Simulation summary

* NiPd₂ in I4/mmm: r²SCAN magnetic moment per atom 0.54 μ_B/atom
* TlBO2 in P41, (100) surface: r²SCAN valence band maximum below the vacuum level 5.87 eV
* MnCo₃ in Fm-3m: r²SCAN crystal density 8.36 g/cc, decomposition energy (negative if stable) 18 meV/atom, cohesive energy of the solid 4.45 eV per atom, electronic density of states at the Fermi level N(EF) 0.65 per eV per atom
* La₃In₅O₁₂ in Ia-3d: r²SCAN electronic dielectric permittivity εel (r2SCAN meta-GGA) 4.20